DFT results

At the strained cells' stresses (r²SCAN) level, Mg3Sb2 [I-42d] (temperature: 900, bands: hse06, carriers: holes, doping: 19) shows a longitudinal modulus, as AMSET was given it of 70 GPa.
At the strained cells' stresses (r²SCAN) level, Ag3Ge2Si3P6 [I-43m] (temperature: 900, bands: hse06, carriers: holes, doping: 19) shows a longitudinal modulus, as AMSET was given it of 139 GPa.
According to r²SCAN, Nb2CN [I41/amd] has a net moment of 0.0 μB/atom.
According to r²SCAN, Sc2CBr [R-3m] has a volume of 17 Å³/atom.
At the r²SCAN level, LiMgScWN4 [Pc] shows a volume of 12 Å³/atom.
At the r²SCAN level, ScMg2AlB8 [P6/mmm] shows a phonon-limited resistivity at 300 K of 9 μΩ cm.
At the r²SCAN level, Sm4Al2O9 [P21/c] shows a density of 6.11 g/cm³ and an energy above competing phases of 22 meV/atom.
At the r²SCAN+rVV10 level, BaN2 [C2/c] shows a net moment of 0.0 μB/atom.
At the HSE06+D3 level, TlInSeS [R3m] shows a volume of 24 Å³/atom.
At the r²SCAN level, Sc4PdAu5 [P4/mmm] shows a density of 11.40 g/cm³, an energy above competing phases of 14 meV/atom, a cohesive energy of 4.60 eV/atom and a states at Fermi level of 0.51 per eV per atom.
According to r²SCAN, a (311)-oriented surface of TlIn2S4 [Fd-3m] has a surface energy of 0.2 J/m2.
According to PBEsol, with HSE06's band energies, BS [P-3m1] (carriers: electrons) has an acoustic phonons' share of the electrons' resistance, to the nearest 5% of 45 % and an electrons' density-of-states mass on HSE06's bands of 2.68 mₑ.
At the r²SCAN level, a (100)-oriented surface of LuBO3 [Cmcm] shows a surface energy of 0.8 J/m2.
According to Boltzmann equation in PET-MAD, on a structure that the potential relaxed and DFT didn't, Rb3CuO2 [P21/c] (temperature: 300) has a mean lattice thermal conductivity at 300 K by the Boltzmann equation in a learned potential of 0.75 W/(m K), a lattice thermal conductivity in its best direction at 300 K by the Boltzmann equation in a learned potential of 0.81 W/(m K), a lattice thermal conductivity in its worst direction at 300 K by the Boltzmann equation in a learned potential of 0.70 W/(m K), a ratio of the best direction's lattice thermal conductivity to the worst's at 300 K by the Boltzmann equation in a learned potential of 1.16, a mean lattice thermal conductivity with one isotope of each element at 300 K by the Boltzmann equation in a learned potential of 0.75 W/(m K) and a mean width of the phonons, as a share of their frequency, at 300 K by the Boltzmann equation in a learned potential of 7.80 %.
According to PBEsol, with HSE06's band energies, SrZnOTe [R3m] (carriers: holes) has a hole mobility from full matrix elements, along the best axis of 110 cm²/(V s), a hole mobility in the basal plane, where the crystal is tetragonal, trigonal or hexagonal of 110 cm²/(V s), a hole mobility along c, where the crystal is tetragonal, trigonal or hexagonal of 8 cm²/(V s), a weighted hole mobility, the mobility times the density-of-states mass to the power 3/2 of 36 cm²/(V s), a momentum relaxation time of holes of 15 fs and a size of the Seebeck coefficient with 10¹⁸ holes per cm³, by that model of 390 μV/K.
According to HSE, ordered In0.2Ga0.8N [P21] has a net moment of 0.0 μB/atom.
According to GGA-PBEsol, a (103)-oriented surface of Sc2Ti2ReIn [P4/mmm] has a surface energy of 1.7 J/m2.
At the r²SCAN+D4 with independent particles and HSE06's gap, where absorption reaches 1 per μm level, orthorhombic GeS [Pnma] (remark: 0.70 eV above the gap) shows a photon energy at which absorption reaches 1 per μm of 2.41 eV.
At the r²SCAN level, Sc2AlO4 [Fd-3m] shows a net moment of 0.0 μB/atom.
According to r²SCAN, a (0001)-oriented surface of Y2O3 [R-3c] has a surface energy of 1.6 J/m2. In the lab, Y2O3 (cubic, Ia-3) shows a mean surface energy of 1.66 J/m² (surface enthalpy).
According to r²SCAN, Pt2Cu3 [I4/mmm] has a density of 14.79 g/cm³, a cohesive energy of 4.75 eV/atom and a states at Fermi level of 0.415 per eV per atom.
According to r²SCAN, Na2In2Bi2Sb5As [P21/m] has an energy of formation of -0.2 eV/atom.
At the r²SCANh level, Cu2BeSiTe4 [I-4] shows a static permittivity of 10.
At the r²SCANh level, ZnBe4(CN2)5 [C2] (remark: without LO-TO splitting) shows a top optical phonon of 2237 cm-1.